First-principles data

Compound, System, Functional, Remark, "Energy change from the stoichiometric interface (relative to F2 at 0 K, uncorrected) [eV per F added]"
zero-bias junction of FE HfO2(001) (Pca2_1) with Ti-terminated TiN(111) on both sides, "8 cation planes thick, rock-salt TiN strained to fit the film, abrupt single-domain model, polarization counted from cubic fluorite, with 1/2 F added for each outermost cation at its top interface, polarized toward the top interface", RPBE on r²SCAN+rVV10 geometries, not checked against measurements; includes any change in the interface's reconstruction, -4.23
"shorted Hf0.5Zr0.5O2-based FeCAP (Pca21 phase, (111) orientation) with Rh(111) electrodes", "6 cation planes thick, ordered alloy, fcc Rh strained to fit the film, abrupt single-domain model, polarization counted from cubic fluorite, with 1/2 F added for each outermost cation at its top interface, polarized toward the top interface", RPBE on r²SCAN+rVV10 geometries, not checked against measurements; the film became distorted at an interface; includes any change in the interface's reconstruction, -2.66
"shorted Hf0.5Zr0.5O2-based FeCAP (Pca21 phase, (111) orientation) with Ir(111) electrodes", "6 cation planes thick, ordered alloy, fcc Ir strained to fit the film, abrupt single-domain model, polarization counted from cubic fluorite, with 1/2 F added for each outermost cation at its top interface, polarized toward the top interface", RPBE on r²SCAN+rVV10 geometries, not checked against measurements; includes any change in the interface's reconstruction, -2.61